Compound; Space group; System; Functional; Remark; Result
tetragonal Ta3WMo2 intermetallic; P4/mmm; -; DFT (r2SCAN); -; volume per atom 17 Å3/atom
monoclinic CoAsO4; C2/m; nanosheet, 1 monolayer; DFT (LDA); doubtful; hole conductivity effective mass (directional harmonic mean) 4.120 mₑ
triclinic AgSe2O5; P-1; neutral Vac_Se defect (site 2 of 2), cell size N_atoms = 32; r2SCAN+D3(BJ); -; "calculated largest spacing between adjacent energy levels near the Fermi level 1.774 eV; calculated energy gap between occupied and unoccupied states 0.000 eV"
NbSn2PtS8; P2/m; sheet, 2 layers; rev-vdW-DF2; doubtful; workfunction 5.8 eV
orthorhombic CoNiB (cobalt nickel boride); Fdd2; (010)-oriented surface, thickness t = 9.2 Å; hybrid DFT (HSE06); doubtful: it includes the strain energy of another functional's geometry; E_surf 2.4 J m⁻²
monoclinic Tl3SeF; P2_1/m; (010)-oriented surface, thickness t = 8.4 Å; MS0; -; E_vac − E_VBM 4.4 eV
orthorhombic Pd7SnP2 (palladium tin phosphide); Fmmm; (110)-oriented surface, thickness t = 4.0 Å; hybrid DFT (HSE06); doubtful: it includes the strain energy of another functional's geometry; E_surf 1.1 J m⁻²
2H-WS2; P63/mmc; La substituting for W, 1 in 8; r2SCAN+D3(BJ); -; substitutional energy 2.9 eV
MgF2; Pbcn; Ag substituting for Mg, 1 in 8; DD-r2SCANH; -; "calculated energy gap between occupied and unoccupied states 7.114 eV; net magnetic moment of the simulation cell (spin only) 1 Bohr magnetons; highest spin magnetic moment among all atomic sites 0.787 Bohr magnetons"
orthorhombic NbRhNi2 intermetallic; Pmmn; (100)-oriented surface, thickness t = 8.5 Å; DFT (r2SCAN); -; E_surf 2.4 J m⁻²
rhombohedral Na2AgSbBr6; R3; Te_Br defect (site 1 of 2), 1/24 substitution; r2SCAN+D3(BJ); doubtful: it includes the strain energy of another functional's geometry; substitutional energy 2.3 eV
orthorhombic In3AsSb2; Cmc2_1; (010)-oriented surface, thickness t = 9.3 Å; DFT-PBEsol; -; electronic DOS in a window of about ±0.2 eV centered on the Fermi energy 0.335 states/eV per atom